First-principles data

Crystal; Space group; Functional; Remark; Electron effective mass m* [m_0]
I8BrCl3; P1; HSE06+D3(BJ); -; 0.70
Ba2Sr2As2O; I4/mmm; DFT (LDA); -; 0.16
YAgSe2; Pmm2; MS0; -; 0.67
SrMgSe2; R3m; DFT-r2SCAN; doubtful; 0.86
Rb5AgC2O6F2; Pm; DFT-HSE06; -; 0.72
Pb2WO5; C2/c; DFT-HSE06; -; 0.68
Sc2NbVO7; Cm; SOGGA; -; 1.01
IrPTe; P2_13; WC; -; 0.61